{"compound": "gaseous Ru(CO)3(NH3)", "system": "name: amminetricarbonylruthenium", "method": "ωB97M-V without VV10//ωB97X-D3(BJ)", "electric dipole moment [D]": 6.27}
{"compound": "surface reaction Al(C2H5)Cl_ads → AlCl_ads + C2H5_ads at the Al/Co-terminated (110) surface of CoAl", "method": "optB88-vdW//rev-vdW-DF2", "remark": "the same calculation in rev-vdW-DF2 missed its lab check", "Ea from the adsorbed reactant [eV]": 0.40}
{"compound": "gas-phase SiH3⁺ formation via e⁻ + Ir(SiH3)(CO)2 → Ir(CO)2 + SiH3⁺ + 2e⁻", "method": "ωB97M-V//ωB97X-D3(BJ)", "remark": "not checked against measurements; includes a large, rough spin-orbit shift", "thermochemical onset at 0 K [eV]": 10.67}
{"compound": "Cu (111), bare", "system": "tetrakis(dimethylamido)hafnium adsorbed on a full inhibitor layer of pivalic acid (bound by tBuCOOH → C5H9O2* + ½ H2; 3.4 per nm²), 1.48 nm² surface unit cell, gas-phase pressure of 10 Pa", "method": "transition-state theory on rev-vdW-DF2//r2SCAN+rVV10", "remark": "not checked against measurements; with estimated vibrations", "log10 of the equilibrium fractional coverage by the intact molecule at 250 °C, ignoring reactions": -11.1}
{"compound": "CH3N(CH3)CH2CN(CH3)CH3* + O* → CH3N(CH2)CH2CN(CH3)CH3* + OH* step on the (111) surface of Ni", "method": "harmonic transition-state theory on RPBE//rev-vdW-DF2", "remark": "close to its periodic image, so may depend on the cell's size", "log10 k_fwd (s⁻¹ per site, unit coverages) at 200 °C": -2.7, "log10 k_fwd (s⁻¹ per site, unit coverages) at 300 °C": 0.0, "log10 k_fwd (s⁻¹ per site, unit coverages) at 400 °C": 1.9, "base-10 logarithm of the per-site reverse rate constant in s⁻¹ at 300 °C and unit coverages": 1.9}
{"compound": "Mo(CO)6 adsorbed on Ge(100)-(2×1), with one H on each dimer atom", "system": "coverage 0.78 per nm², intact", "method": "RPBE-D3//r2SCAN+rVV10", "remark": "not checked against measurements", "adsorption energy, defined as E(adsorbate/surface) − E(surface) − E(free adsorbate) [eV]": -0.43}
{"compound": "a 4-layer stack of InSe in AbbA BccB AbbA BccB stacking", "system": "sites lettered from the bottom, anions in capitals", "method": "HSE06 on r2SCAN+rVV10 geometries", "remark": "not checked against measurements", "site-averaged electrostatic potential difference φ_2 − φ_1 (layers indexed bottom to top) [mV]": 13.1, "site-averaged electrostatic potential difference φ_3 − φ_2 (layers indexed bottom to top) [mV]": 0.4, "site-averaged electrostatic potential difference φ_4 − φ_3 (layers indexed bottom to top) [mV]": -13.2}
{"compound": "gas-phase reaction Al(N(CH3)2)(C2H5)2 → Al(N(CH3)2)(C2H5)(CH2) + CH3", "method": "a collision-limit estimate on ωB97M(2)//PBE0-D3(BJ) with Lindemann falloff", "remark": "not checked against measurements", "upper bound on the rate constant as log10(k/s⁻¹), 300 °C, 100 Pa N2": -12.8}